La3CS2 (space group Fddd) / r2SCAN meta-GGA / W_adh with Al(111) (DFT, r²SCAN) 1.01 J m-2 / interface energy γ_int with the (111) face of aluminum from r²SCAN 0.56 J m-2 / wetting ratio with the aluminum (111) surface calculated using the r²SCAN meta-GGA 0.535
La6In2C (space group Fm-3m) / r2SCAN meta-GGA / W_adh with Al(111) (DFT, r²SCAN) 1.73 J m-2 / interface energy γ_int with the (111) face of aluminum from r²SCAN -0.06 J m-2 / wetting ratio with the aluminum (111) surface calculated using the r²SCAN meta-GGA 0.916
Tl₂ZrO₃ (space group P2₁/m, No. 11), partner: Al(111), face: (1 0 0) / r2SCAN meta-GGA / W_adh with Al(111) (DFT, r²SCAN) 0.11 J m-2 / wetting ratio with the aluminum (111) surface calculated using the r²SCAN meta-GGA 0.061 / interface energy γ_int with the (111) face of aluminum from r²SCAN 0.88 J m-2